Calculations on a 2D sheet of Co<sub>2</sub>AsTe<sub>2</sub> with r²SCAN yield a lattice parameter a of 3.618 angstrom and a distance between the outermost atomic planes of 5.282 angstrom.
With r²SCAN, we obtain for the strontium calcium germanide SrCaGe [P-62m] a lattice parameter a of 8.091 angstrom, a lattice parameter c of 4.863 angstrom, a ρ of 3.620 g/cm3, a mean distance to the closest neighbouring atom of 3.179 angstrom and a minimum interatomic distance of 3.051 angstrom.
Calculations on Ag<sub>2</sub>CaBaS<sub>2</sub>F<sub>2</sub> [P4mm] with HSE06 yield a lattice parameter a of 4.098 angstrom, a lattice parameter c of 9.161 angstrom, a ρ of 5.344 g/cm3, a mean distance to the closest neighbouring atom of 2.549 angstrom and an average distance from S to its 4 nearest neighbors of 2.678 angstrom.
With r²SCAN, we obtain for the Ca-Tl compound CaTl<sub>3</sub> [Pm-3m] a lattice parameter a of 4.823 angstrom, a ρ of 9.667 g/cm3, a mean distance to the closest neighbouring atom of 3.411 angstrom and a minimum interatomic distance of 3.411 angstrom. Measurements on it find a = 4.8 Å (cP4).